First-principles data

clean rhenium (0001) surface, ordered monolayer of the amine C8H19N (R-NH2 → RNH2*, R = octyl), packing density 3.81 molecules/nm², 1 per supercell / optB88-vdW on rev-vdW-DF2 geometries (remark: not checked against measurements) / per-molecule reaction energy ΔEr (from the uncoated surface and gaseous reactant, ΔEr < 0 favorable): -1.90 eV
one Cu adatom at the A step of Ag(111), the step with a square microfacet / transition-state theory on PBEsol with r2SCAN+rVV10's prefactor (remark: the same calculation in r2SCAN+rVV10 missed its lab check on barriers) / k_edge per path for hopping along the step foot (T = 25 °C): 200000 s⁻¹ / k_edge per path for hopping along the step foot (T = 100 °C): 5.8e+06 s⁻¹ / k_edge per path for hopping along the step foot (T = 250 °C): 2.7e+08 s⁻¹ / k_edge per path for hopping along the step foot (T = 400 °C): 2.3e+09 s⁻¹
GaN, In–Mn complex (In_Ga–Mn_Ga), charge +1, spin 3/2, about C1 symmetry, nucleus: In with 4 N at 2.09 to 2.16 Å, part of the defect, 3.21 Å from the atom with the most spin / DD-PBE0 on HSE06 geometries / CQ(¹¹⁵In): 118 MHz / net spin within the atom's Voronoi cell: 0.006 electrons
reaction Rh(EtCp)(CO)2* + O* → Rh(CO)2* + cyclo[C(CH2CH3)(O)CHCHCHCH]* on Rh(111) precovered with 7.6 O per nm², in-plane cell area 1.57 nm² / RPBE//rev-vdW-DF2 (remark: the layer rearranges into a higher form than its reference, and a lower one may exist; the layer has a lower arrangement that the search missed; the barrier may be too high, as the path starts above the reactants' lowest state; the search may have missed a lower arrangement of the layer; the path may rise further; the barrier may be too low, as DFT didn't follow the whole path; a lower path may have been missed; only an estimate, as no saddle converged) / reaction barrier referenced to the separately adsorbed reactants: 3.41 eV
substitutional C on an O site with added H near the amorphous HfO2/amorphous In3GaZn2O8 interface, distance from interface 1 into the amorphous In3GaZn2O8: 0.5 Å / r²SCAN (remark: one site in one model; the defect moves or rebonds away from this site; the passivant doesn't stay bonded at the defect; not checked against measurements) / Eb(H) referenced to H interstitial 6.3 Å inside a-In3GaZn2O8, bound > 0, EF = EV of a-In3GaZn2O8: -0.51 eV / energy to release H to an interstitial site 6.3 Å into amorphous In3GaZn2O8, Fermi level at mid-gap of amorphous In3GaZn2O8: -0.51 eV / H binding energy relative to interstitial H 6.3 Å into a-In3GaZn2O8, positive if bound, EF at the CBM of a-In3GaZn2O8: -0.51 eV
Cl-doped coincidence interface between Ru(0001) and Ti(0001), area per solute 1.01 nm², surface cell ratio 16:13, relative rotation 13.9°, residual Ti strain 2.2% / 2.2% / PBEsol (remark: the same calculation in r2SCAN missed its lab check; an idealized interface, with no sites tried inside the Ti; a lower structure may exist; a lower, rearranged form isn't counted; the conductor would break within itself first) / free-surface minus interface segregation energy per solute atom (Rice-Wang, negative = embrittling), with the solute on the Ti fracture surface: -5.51 eV
quartz (SiO2) [P3_221], N–Zr complex (N_O–Zr_Si), charge +1, atom: N with 1 O at 1.47 Å, 1 Si at 1.72 Å and 1 Zr at 2.06 Å, part of the defect / r²SCAN / ground-state q_Bader(N): -1.12 e
nitrogen-doped InSb (F-43m) with a dopant concentration of 2.3×10²⁰ atoms/cm³ (1.56% of the antimony replaced), without spin-orbit coupling, r2SCAN+rVV10 cell size and shape kept as before doping, periodically spaced neutral dopants / LAK on r2SCAN geometries (remark: not checked against measurements; the doped cell is a semimetal) / ratio of doped to pristine conduction band velocity where EF would lie with one electron per dopant, corrected for the array's zone folding: 0.96 / spectral weight of the unfolded conduction band at the level corresponding to one electron per dopant: 87 % / N character of the conduction band at the Fermi level corresponding to one electron per dopant: 0.6 % / percentage contribution of the replaced atom to the undoped conduction band, at the level it would fill to if each dopant gave one electron: 0.8 %
a-HfAl2O5, one H2 molecule / r2SCAN on r2SCAN+rVV10 geometries (remark: not checked against measurements; a learned potential made the glass; for the intact gas, which may also react with the glass; may be too low, as a cell with no path isn't counted; in some cells one of the path's saddles is unconfirmed, so the barrier may be too low) / median activation energy of permeability for 4 model cells (peak of the lowest-barrier path across the glass, gas-phase reference): 1.77 eV / migration barrier from the lowest-energy site to the highest saddle point on the most favorable path through the glass, median across 4 simulation cells: 1.40 eV
MoS2 [P6_3/mmc], 2H, uniaxial tensile stress along [10-10] / HSE06 on r2SCAN+rVV10 geometries (remark: on a coarse k-mesh that may miss the band edges) / Eg at the r2SCAN+rVV10 peak stress: 0.80 eV
gaseous PMe2(NEtMe), name: (ethylmethylamino)dimethylphosphine / binary-encounter-Bethe (BEB) theory on G0W0 levels//ωB97X-D3(BJ) (remark: not checked against measurements) / total ionisation cross section σ_ion for 10 eV electrons: 0.561 Å² / total ionisation cross section σ_ion for 12 eV electrons: 1.33 Å² / total ionisation cross section σ_ion for 15 eV electrons: 3.42 Å² / total ionisation cross section σ_ion for 20 eV electrons: 8.40 Å² / total ionisation cross section σ_ion for 30 eV electrons: 15.5 Å² / total ionisation cross section σ_ion for 50 eV electrons: 21.0 Å²
AlN(10-10), with one OH on each top Al and one H on each top N, band of the C-H stretch of CH3 bonded to N (mixed with the antisymmetric C-H stretch of CH3 bonded to N; the 2nd highest in wavenumber of 3 such; one mode per cell) at the reacting site after the step O-H* + Hf(NMe2)4 → O-Hf(NMe2)3* + HNMe2, 0.9 nm² cell / r2SCAN+rVV10 (remark: the product may have lower forms) / mean bond length ⟨r⟩ of the stretching bonds: 1.102 Å
amorphous Ga-Zn-O with Ga:Zn = 2:1, Ga atom (bonded to 4 O; 3.86 Å from the defect) at an O vacancy (charge 0; the missing O was bonded to 2 Ga and 1 Zn; nearest metals Ga at 1.5 Å, Ga at 1.5 Å, Zn at 2.3 Å, Ga at 2.9 Å and Ga at 3.3 Å) / r²SCAN (remark: such values missed their lab check; a learned potential made the glass) / C_Q(⁷¹Ga): 15.2 MHz / quadrupolar asymmetry parameter ηQ: 0.31
diamond cubic Si [Fd-3m], In on Si's site next to interstitial Ni, net spin 1 μB at charge 0 and 0 μB at charge -1, in a metastable form at charge -1 / HISS + one-dimensional multiphonon theory with HSE06 coupling (remark: other routes probably dominate; depends on where the coupling is taken; such values missed their lab check badly, and real capture can be far faster) / electron-capture cross section of the 0 charge state at 300 K, direct multiphonon process: 2.2e-18 cm²
a-InGaZnO4 at a low density of 5.53 g/cm³, Zn atom (neighbours O at 1.91, 1.96 and 2.17 Å; H at 1.59 Å; nearest metal In at 2.96 Å; 1.59 Å from the defect) at two interstitial H from a split H2 (charge 0; as one H on metal and a hydroxyl; the metals nearest to either H are Zn at 1.6 Å, Ga at 2.4 Å, Zn at 2.5 Å, Ga at 2.6 Å and Zn at 2.7 Å) / r²SCAN (remark: not checked against measurements; a learned potential made the glass; with the core hole its sign may differ) / Zn 1s binding energy shift in the initial-state approximation, relative to the Zn mean in the pristine film: 0.07 eV / initial-state Zn 1s core-level binding energy shift relative to the same atom in the defect-free structure: -0.97 eV
ordered AlSb0.75As0.25 [P-43m], B substituting for Al (B_Al), ordered alloy, chemical potentials referenced to the elemental phases / r2SCAN+rVV10 with HSE06 band edges (remark: not checked against measurements) / formation energy (EF = Eg/2): 2.11 eV / energetically most favorable charge state, Fermi level halfway between VBM and CBM: 0.00 e